Calculated properties

fluorine interstitial (F_i) in a-In-Ga-Zn-O with In:Ga:Zn = 3:1:2, at a site where it rests at charge -1 as a fluoride ion, with F bonded to In at 2.07 Å, In at 2.11 Å, Fermi level at the conduction band minimum, against ½F2
functional: HSE06
remark: a learned potential made the glass; not checked against measurements; one site in one model
energy required to form the defect in charge state -1: -3.18 eV

one cesium atom on free-standing graphene with a six-atom hole (one ring) whose 6 rim atoms each carry one hydrogen atom
functional: r2SCAN+rVV10
remark: not checked against measurements
penetration barrier through the sheet from the landing site: 3.42 eV

gaseous Ru(acac)(CO), name: (acetylacetonato)(carbonyl)ruthenium
functional: binary-encounter-Bethe (BEB) theory on Hartree-Fock orbitals with an ωB97M-V threshold
remark: not checked against measurements; Hartree-Fock's electronic state may differ from DFT's
Maxwellian-averaged ionization rate coefficient at an electron temperature of 2 eV: 6.7e-16 m³/s
Maxwellian-averaged ionization rate coefficient at an electron temperature of 3 eV: 4.6e-15 m³/s
Maxwellian-averaged ionization rate coefficient at an electron temperature of 5 eV: 2.7e-14 m³/s
Maxwellian-averaged ionization rate coefficient at an electron temperature of 10 eV: 1.4e-13 m³/s

gas-phase reaction cyclo[C(CH3)(SiI3)CHCHCHCH] → cyclo[C(CH3)(SiI2)CHCHCHCH] + I
functional: optB88-vdW//PBE0-D3(BJ)
remark: not checked against measurements
reaction enthalpy at 298 K: 267.6 kJ/mol

atomic H adsorbed on amorphous Ta2O5 with 4.7 OH per nm², coverage 0.79 per nm²
functional: r2SCAN+rVV10
remark: one small patch, and a learned potential made the glass; the surface is metastable, as it has a lower form
Q_Bader(adsorbate), net: 0.63 e
adsorption-induced vacuum level shift: -0.08 eV
absolute Hirshfeld spin moment of the adsorbate: 0.01 Bohr magnetons

W at the symmetric tilt GB in hcp Ru with boundary plane (11-21) and tilt axis [1-100], substituting for Ru, 2.39 solute atoms per nm²
functional: r2SCAN + Landauer transport
remark: this method missed its lab check on pure metals' clean boundaries; may not be converged
impurity-induced excess boundary resistance (resistance × area): 0.057 fΩ m²
area-specific resistance: 0.453 fΩ m²
mean reflection coefficient for electrons: 41.5 %
Landauer conductance per unit area: 0.9163 ×10¹⁵ S/m²

one Mg atom on defect-free freestanding single-layer 1H-WSe2
functional: rev-vdW-DF2 on r2SCAN+rVV10 geometries
remark: the same calculation in r2SCAN+rVV10 missed its lab check
E_b at the lowest-energy site, relative to the free atom (positive = bound): 0.25 eV
energy at the penetration transition state, referenced to the free atom: 4.01 eV

O interstitial at the asymmetric Σ23 (5 -14 3)/(-5 -13 6) grain boundary in bcc Mo (40.5° misorientation), site ranked 73 of 86 from the most stable by a learned potential, 0.66 solute atoms per nm²
functional: RPBE
remark: not checked against measurements; it moved off that site as it relaxed
segregation energy relative to the most stable bulk Mo site (negative = bound): -1.14 eV

InGaZnO4 in a low-density amorphous state at 5.24 g/cm³, O atom (bonded to 1 In and 2 Ga; 3.54 Å from the defect) at interstitial H (charge -1; as a hydroxyl; nearest metals Ga at 2.4 Å, Zn at 2.8 Å, In at 2.9 Å, Ga at 3.0 Å and Ga at 3.2 Å)
functional: r²SCAN
remark: not checked against measurements; a learned potential made the glass; it may ionize in a larger cell; metals trap two of the electrons, and in HSE06 such forms are almost never as stable as charge +1; includes a lasting rearrangement of the glass; without the cell's charged background, about 0.2 eV higher per unit of positive charge; with the core hole its sign may differ
O 1s binding energy shift in the initial-state approximation, relative to the O mean in the pristine film: -0.61 eV
initial-state chemical shift of the O 1s XPS binding energy from the same atom's defect-free value: -0.03 eV

In-site Al near the a-HfO2/a-In2O3 interface, 3.0 Å into the amorphous In2O3 from interface 1
functional: r²SCAN
remark: one site in one model; one charge is only metastable; the glass itself may hold the carrier; the same calculation in HSE06 missed its lab check
(+2/+1) charge transition level above the a-In2O3 VBM: 1.14 eV

bixbyite indium sesquioxide, P replacing O, charge +1, P relaxed off the site, no free-carrier scattering
functional: r2SCAN + T-matrix and Boltzmann transport
remark: this method missed its lab check on dopants that give free carriers; the defect's scattering is probably a little low
κ_L at 300 K with 1 × 10¹⁷ defects/cm³: 13.4 W/(m·K)
κ_lat(300 K) at a defect concentration of 1×10¹⁸ cm⁻³: 13.4 W/(m·K)
k_L (300 K, defect conc. 1e19 cm⁻³): 12.9 W/(m·K)
lattice thermal conductivity at 300 K for a defect concentration of 1 × 10²⁰ cm⁻³: 10.2 W/(m·K)
lattice thermal conductivity at 300 K for a defect concentration of 1 × 10²¹ cm⁻³: 5.49 W/(m·K)

Ag_6/α-cristobalite SiO2(101), F coverage 4.9 per nm², lowest form found, unreacted with the surface
functional: PBEsol
remark: the same calculation in r2SCAN+rVV10 missed its lab check; the program warned about an electronic state; a cluster changed between flat and heaped in this method
E_(N−1) + E_1 − E_N (adsorbed clusters and isolated adatom): 2.52 eV

the reaction CCCHO* → CCCO* + H* on Rh(211)
functional: optB88-vdW//rev-vdW-DF2
remark: not checked against measurements
reaction energy for separately adsorbed reactants and products: -0.38 eV

diamond cubic elemental silicon, Ni on a lattice site, charge +1, spin 1/2, about C3v symmetry, nucleus: Si with 4 Si at 2.35 to 2.36 Å, 5.87 Å from the atom with the most spin, mean of 3 alike
functional: DD-PBE0 on HSE06 geometries
remark: sensitive to the k-mesh; the isotropic part lacks core polarization
isotropic hyperfine constant a(²⁹Si): -12.6 MHz
silicon-29 dipolar hyperfine coupling constant (A∥ − A_iso)/2: -4.00 MHz

gas-phase reaction SbFCl2 → SbCl2 + F
functional: a collision-limit estimate on ωB97M(2)//PBE0-D3(BJ)
remark: not checked against measurements
log10(k∞,max/s⁻¹) at 200 °C: -33.1
log10(k∞,max/s⁻¹) at 300 °C: -24.4
log10(k∞,max/s⁻¹) at 400 °C: -18.3

decomposition of surface-bound Cu(CF3C(O)CC(CF3)O) to adsorbed Cu and adsorbed CF3C(O)CC(CF3)O on copper (111)
functional: r2SCAN+rVV10//rev-vdW-DF2
remark: this method puts whole depositions too far uphill
reaction energy for separately adsorbed reactants and products: 0.25 eV

bare TiN(100) surface, reaction [Cl]* + Ru(EtCp)2 → EtCp* + [Cl]Ru(EtCp) (Ru(EtCp)2 = bis(ethylcyclopentadienyl)ruthenium) at a full inhibitor layer of chlorotrimethylsilane (bound by SiMe3Cl → SiC3H9* + Cl*; 2.2 per nm²), less one molecule per cell,, 1.78 nm² cell, gas at 10 Pa
functional: transition-state theory on rev-vdW-DF2//r2SCAN+rVV10
remark: not checked against measurements; no saddle was found; the products lie above the transition state; with estimated vibrations
base-10 logarithm of the reactive sticking coefficient, 250 °C: -21.3

amorphous Zr2Al2O7, reaction Zr-O + H2O → Zr-OH + H-O of one molecule with one Zr-O bond, at one 2.18 Å bond picked for a low transition state, with the attacked Zr bonded to 6 O, and the leaving O to 3 Zr at angles of 104° and 133° to the bond
functional: PBE0-D3(BJ) on r2SCAN+rVV10 geometries
remark: barely checked against measurements; a learned potential made the glass; other bonds change too; probably about 0.2 eV too low, to judge by coupled cluster on molecules; the search is unsure in glasses with a metal; includes the molecule's move from another atom, where it may react more easily; next to no barrier is left with zero-point energy; the attacked bond doesn't fully break; a higher saddle may lie on the way
activation energy relative to the molecule's lowest-energy state next to the bond: 0.01 eV

monoclinic P21/c ZrO2 with uncompensated V_O on 4.69% of the O sites, stress-free, Zr32O61 cell
functional: HSE06
remark: not checked against measurements
ε_r^S (static, mean): 19.3
one third of the trace of the optical dielectric tensor: 5.20
minimum principal static dielectric constant (clamped, constant strain): 16.1
intermediate principal static dielectric constant at constant strain: 19.9
maximum principal static dielectric constant, strain-clamped: 21.8

charge-compensated Sr-doped tetragonal Hf0.5Zr0.5O2 (P42/nmc) with Sr on 3.12% of cation sites and vacancies on 1.56% of O sites, clamped to the polar phase's (111) plane at -2% biaxial strain, in its own lowest orientation, one quasi-random Zr16Hf15SrO63 cell
functional: r²SCAN
remark: not checked against measurements; the tetragonal cell is distorted, and is tetragonal only on average
one third of the trace of the optical dielectric tensor: 4.84

(Mg, W)-codoped w-GaN with Mg on 25% and W on 8.33% of cation sites, stress-free, one quasi-random Ga32Mg12W4N48 cell
functional: r2SCAN+rVV10
mass per unit volume: 5.698 g/cm³
effective polar phonon frequency perpendicular to c: 486 1/cm
effective polar phonon frequency (∥ c): 471 1/cm

orthorhombic antipolar polymorph of HfO2 with Pbca symmetry, clamped to the polar phase's (101) plane at 0% biaxial strain, in its own lowest orientation
functional: LDA
remark: not checked against measurements
shortest lattice parameter of the pseudocubic cell: 4.977 Å
intermediate-length cell edge in the pseudocubic setting: 4.997 Å
longest pseudocubic lattice parameter: 5.170 Å

reaction TiCpCl3* → Ti(cyclo[CCHCHCHCH])Cl3* + H* on Al-terminated γ-TiAl(110)
functional: r2SCAN+rVV10//rev-vdW-DF2
remark: the same calculation in rev-vdW-DF2 missed its lab check; the energy of spin polarization is rev-vdW-DF2's; the slab's lower magnetic state isn't used
activation barrier relative to the adsorbed reactant: 1.04 eV
transition-state energy referenced to the vapor-phase reactant: 0.13 eV

sapphire (aluminium oxide), vacancy–vacancy complex (V_O–V_O), charge +1, spin 1/2, about Ci symmetry, nucleus: O with 4 Al at 1.87 to 1.96 Å, 3.22 Å from the atom with the most spin, mean of 2 alike
functional: r2SCAN on HSE06 geometries
C_Q(¹⁷O): 2.81 MHz
∫(ρ↑ − ρ↓) dV over the atom's Voronoi cell: 0.024 electrons

amorphous silicon oxycarbide with 9% C and no H (modelled as Si42C10O64), reaction Si-C + H2 → Si-H + H-C of one molecule with one Si-C bond, at one 1.89 Å bond picked as typical, with the attacked Si bonded to 2 O and 2 C, and the leaving C to 4 Si at angles of 84°, 103° and 112° to the bond
functional: PBE0-D3(BJ) on r2SCAN+rVV10 geometries
remark: barely checked against measurements; the glass is a bond-switching model; other bonds change too; probably about 0.2 eV too low, to judge by coupled cluster on molecules
barrier height ΔE‡ relative to the infinitely separated molecule and glass: 3.02 eV
activation energy relative to the molecule's lowest-energy state next to the bond: 2.81 eV

oxygen vacancy in amorphous Ga–Zn–O (Ga:Zn = 5:1), 174-atom sample no. 2
functional: DD-PBE0 + transition-state theory with r2SCAN prefactors
remark: a learned potential made the glass; not checked against measurements
defect diffusivity at 100 °C in charge state +2, as log10(D in cm²/s): -24.6
defect diffusivity at 200 °C in charge state +2, as log10(D in cm²/s): -19.4
defect diffusivity at 300 °C in charge state +2, as log10(D in cm²/s): -16.1
defect diffusivity at 400 °C in charge state +2, as log10(D in cm²/s): -13.8

clean InN(0001)-(2×2) surface with In adatoms, reaction H2O(g) → OH* + H* (dissociative adsorption; OH goes to the In rest atom and H to the In adatom) at an adatom and the nearest rest atom (bare In and bare In), 1.30 nm² cell
functional: HSE06-D3(BJ)//r2SCAN+rVV10
remark: r2SCAN+rVV10 missed its lab check on barriers; its electronic state is in doubt
backward reaction barrier: 1.61 eV

Si0.5Ge0.5(100) fully covered by OH–Si–Ge–H dimers, with the adsorbates on alternating sides of the row, etch step (*Ge)2(*GeH)Si(OH) + HCl(g) → (*Ge)2(*GeH)SiCl + H2O(g) (HCl replacing OH), at the Si that starts bonded to O at 1.66, Ge at 2.39, Ge at 2.39 and Ge at 2.46 Å, whose 1.66 Å bond breaks, 1.22 nm² cell
functional: HSE06-D3(BJ)//r2SCAN+rVV10 with a CCSD(T) cluster correction
remark: r2SCAN+rVV10 missed its lab check on barriers; one random arrangement of the alloy
reaction barrier measured from the adsorbed initial state: 0.92 eV
energy of the transition state with respect to the infinitely separated reactants: 0.53 eV
E_a,rev (from adsorbed products): 1.12 eV

Al substituted on the Si site in the B20 CoSi(001)/O-terminated low-quartz SiO2(0001) coincidence interface, substituting on the most compressed Si site, one solute atom per 1.54 nm², matched at 8:7 surface cells, rotated by 0°, SiO2 strained by 2.9% and 1.8%
functional: r²SCAN
remark: not checked against measurements; an idealized interface, with no sites tried inside the SiO2; the partner has distorted; the host has moments that may be an artifact; the interface was relaxed in a higher electronic state
segregation energy from substitutional solution in the CoSi bulk (negative when the solute is bound): 0.40 eV

added oxygen atom in amorphous Ta36Si14N50, in one cell, at the highest saddle of the easiest endless path, with nearby atoms Si 1.67, Ta 2.02, Ta 2.08 Å away, without zero-point energy
functional: PBEsol on rescaled r2SCAN geometries
remark: not checked against measurements; one hop may have a higher saddle; the chain of hops may not join up in DFT; for H in metallic glasses such barriers are mostly above the measured ones; a learned potential made the glass
E_a,perm (per atom, vs. triplet O2 gas): -1.59 eV
diffusion activation energy E_D: 2.36 eV

charge-compensated Ga-doped tetragonal ZrO2 (P42/nmc) with Ga on 6.25% of cation sites and vacancies on 1.56% of O sites, clamped to the polar phase's (001) plane at -1% biaxial strain, in its own lowest orientation, one quasi-random Zr30Ga2O63 cell
functional: LDA
remark: not checked against measurements
shortest lattice parameter of the pseudocubic cell: 4.957 Å
intermediate-length cell edge in the pseudocubic setting: 5.035 Å
longest pseudocubic lattice parameter: 5.145 Å

monoclinic zirconium oxide [P21/c], F replacing O, in its lowest form at each charge
functional: DD-r2SCAN
remark: not checked against measurements
defect relaxation volume in charge state +1 at E_F = E_VBM: -0.5 Å^3
relaxation volume in charge state +1 with the Fermi level at the conduction band minimum: -0.2 Å^3
gradient of formation energy against tensile biaxial strain, (001) plane, charge +1, p-type limit (E_F at VBM): 18 meV/%
strain derivative of the defect formation energy under uniaxial tension along [100], charge state +1, Fermi level at the VBM: 32 meV/%